First-principles data

According to RPBE on r2SCAN geometries, Cu on Zr's site in amorphous Ru50Zr50 (mean over sites) (remark: the same calculation in r2SCAN missed its lab check; a learned potential made the glass; only 1 site gave a value; sites were chosen for an easy hop of the host's atom) has a relative activation energy for vacancy hopping vs Zr (barrier difference less binding) of 0.10 eV.